Simulation summary

compound & symmetry & case & theory & result \\
\hline
CeCmO$_4$ & P4/mmm & - & DFT-r2SCAN & bulk modulus K 183 GPa \\
Bi2Ti2O7 & P212121 & - & DFT-HSE06 & κ$_{ph}$(300 K) along a from HSE06 Boltzmann transport calculations 1.45 W m⁻¹ K⁻¹; bb component of the lattice thermal conductivity tensor at 300 K (BTE with HSE06 force constants) 1.29 W m⁻¹ K⁻¹; component of the lattice thermal conductivity tensor along c at 300 K (DFT-HSE06, BTE) 1.46 W m⁻¹ K⁻¹; Λ$_{50}$ at 300 K (phonon BTE, HSE06) 1.9 nm; mean lattice contribution to the thermal conductivity at 300 K with all elements monoisotopic (Boltzmann equation, HSE06) 1.41 W m⁻¹ K⁻¹; fraction of the scattering of heat-carrying phonons arising from four-phonon (4ph) processes in an HSE06 Boltzmann transport calculation at 300 K 15.7 % \\
ZnSc$_8$Hf$_6$N$_{15}$ & R3m & - & r2SCAN, for the best-conducting or the mean polarisation & energy ħω_pl of the lowest plasma resonance (highest-conductivity or mean polarisation) 2.05 eV \\
Ti$_2$V$_2$W$_3$Zn & P4/mmm & - & DFT (LDA) & bulk modulus K 208 GPa \\
Li$_6$C$_3$Cl$_2$ & Pbca & - & DFT-HSE06 & average volume per atom 13.9 Å³ per atom \\
Ag$_2$CdGeSe$_4$ & I-4 & - & DFT-r2SCAN & shear elastic modulus 13 GPa; elastic modulus 35 GPa \\
Pd$_2$B & Pbcn & - & r2SCAN, harmonic & lowest zone-center optical phonon frequency from r2SCAN (imaginary modes shown as negative) 68 cm-1; highest zone-centre mode frequency from r²SCAN, neglecting LO–TO splitting 642 cm-1; r2SCAN frequency of the softest cell-doubling mode (imaginary shown as negative) 54 cm-1; max. imag. phonon freq. (r2SCAN, listed as negative, 0 if none) 0 cm-1; ω$_{max}$ (r2SCAN) 642 cm-1; avg. phonon freq. (DFT, r2SCAN) 259 cm-1 \\
ordered ZnTe$_{0.5}$Se$_{0.5}$ & R3m & - & r2SCAN+rVV10 & net magnetic moment μ 0.00 Bohr magnetons per atom \\
ordered Ba$_{0.25}$Sr$_{0.75}$MnO$_3$ & P-3m1 & - & r2SCAN+U & E$_{form}$ -2.54 eV atom⁻¹ \\
LiGa$_2$ & Imma & - & DFT-r2SCAN & E$_{form}$ -0.27 eV atom⁻¹ \\
MgZn2O3 & Immm & - & DFT-r2SCAN & LTC in the direction of easiest heat flow at 300 K from the phonon Boltzmann equation at the r2SCAN level 12.29 W m⁻¹ K⁻¹ \\
Li$_3$YAs$_2$ & P-3m1 & - & DFT-r2SCAN & shear elastic modulus 50 GPa; elastic modulus 116 GPa \\
BaLa$_4$Si$_3$O$_{13}$ & P2$_1$/m & - & DFT-r2SCAN & calculated E$_{gap}$ 4.94 eV \\
(0001)-oriented Cs$_2$PbF$_6$ surface & P-3m1 & - & DFT-r2SCAN & specific surface energy 0.15 J/m^2 \\
chalcopyrite BeSiAs2 & I-42d & carriers: holes & PBEsol, with HSE06's band energies & relative contribution of acoustic modes to the resistivity of holes, to the nearest 5% 25 %; hole density-of-states effective mass (HSE06 bands) 0.60 m0 \\
Zn4Sb2Te3 & P2221 & - & r2SCAN+rVV10 & shear elastic modulus 23 GPa; elastic modulus 59 GPa \\